RPBE predicts that Co migration along the coincidence-lattice interface of Cu(111) with Si-terminated 3C-SiC(111) (13:9 supercell match, relative rotation 13.9°, with the strain (-1.4% and -1.4%) applied to SiC) (remark: the same calculation in r2SCAN missed its lab check; an idealized interface) has an energy of the substitutional Co above the most stable state of Co there of 0.00 eV, an energy of the pair of substitutional Co and a vacancy on Cu sites above the most stable state of Co there of 0.89 eV and an energy of the Co interstitial or interstitialcy above the most stable state of Co there of 1.17 eV.